With LDA, we obtain for a neutral Ga vacancy (site 2 of 2) in BaSrGa2Al2 [P4mm] (24-atom cell) an electronic DOS in a window of about ±0.4 eV centered on the Fermi energy of 0.499 states/eV per atom.
Calculations on the (110) surface of tetragonal TiFe2In intermetallic [P4/mmm, No. 123] (8.5 Å slab) with PBEsol (remark: doubtful) yield a magnetic moment of 0.70 Bohr magnetons per atom.
Calculations on Fe-site Al (AlFe) (site 1 of 4) in trigonal Fe2Co3 intermetallic [P3m1, No. 156] (6.25% Al substitution) with r2SCAN (remark: doubtful: differences from other cells or methods may come from unequal k-meshes, smearings or other settings) yield a total spin magnetic moment of the cell of 83.33 Bohr magnetons.
With HSE06, we obtain for the (001) surface of ScHfNi [Pnma] (11.4 Å film) an electronic DOS in a window of about ±0.2 eV centered on the Fermi energy of 0.572 states/eV per atom.
Calculations on tetragonal Mn3Fe3Ni4 intermetallic [P4/mmm, No. 123] with PBEsol (remark: doubtful) yield a minimum optical phonon frequency ω_min at the Γ point (imaginary modes negative) of 75.67 cm⁻¹.
With PET-OMat-S (machine-learned potential), we obtain for Ba2PtAs2 [C2/m] a formation energy from the elements of -0.98 eV per atom.
With BEEF-vdW, we obtain for the (110) surface of cubic RuCuAl2 intermetallic [Fm-3m, No. 225] (4.2 Å slab) (remark: doubtful: it includes the strain energy of another functional's geometry) a surface formation energy of 1.57 J m-2.
With LDA, we obtain for triclinic ordered Ta0.5Nb0.5As1.75P0.25 [P1, No. 1] (remark: doubtful: it includes the strain energy of another functional's geometry) a mixing energy relative to TaNbAs4 and TaNbP4 in the Cm structure of 5.517 meV/atom.
Calculations on the (101) surface of tetragonal barium iron silicide (BaFe2Si2) [I4/mmm, No. 139] (3.8 Å slab) with PET-OMat-S (machine-learned potential) yield a surface formation energy of 1.16 J m-2.
With HSE06, we obtain for tetragonal Ca4Fe4P4C3N [I4mm, No. 107] an electronic DOS in a window of about ±0.4 eV centered on the Fermi energy of 0.270 states/eV per atom, a spin polarization near EF of 0.75 %, a largest local magnetic moment (spin contribution) of 2.468 Bohr magnetons and a mixing energy relative to CaFePN and CaFePC in the P4/nmm structure of -34.16 meV/atom.
With r2SCAN, we obtain for a neutral missing Pt atom (VPt) (5-fold site) in orthorhombic calcium platinum palladium silicide (Ca2Pt3PdSi4) [C222, No. 21] (simulation box of 30 atoms) a mean outward displacement of first-shell atoms from the defect site of -0.162 Å and a maximum atomic displacement in the host lattice of 0.262 Å.
Calculations on P-site As (AsP) in monoclinic H2MnP2O7 [C2/c, No. 15] (1 of 8 replaced) with TASK yield a total spin magnetic moment of the cell of 20 Bohr magnetons and a largest local magnetic moment (spin contribution) of 4.685 Bohr magnetons.
Calculations on the (101) surface of tetragonal tantalum germanide (Ta2Ge) [I4/mcm, No. 140] (8.0 Å slab) with HISS (remark: doubtful: it includes the strain energy of another functional's geometry) yield a surface formation energy of 2.43 J m-2.
With r2SCAN, we obtain for Zr6AlO [R-3] a cell volume per atom of 19.8 Å3/atom.
Calculations on the (11-20) surface of trigonal cesium calcium indium bromide (CsCaInBr6) [P312, No. 149] (3.6 Å slab) with HSE06 yield a surface formation energy of 0.10 J m-2.
With HSE06, we obtain for the (010) surface of monoclinic magnesium zinc telluride (MgZn2Te3) [Cc, No. 9] (6.6 Å slab) a mean nearest-neighbour distance of 2.629 Å, a film thickness (nucleus to nucleus) of 4.681 Å and a minimum nearest-neighbour distance of 2.586 Å.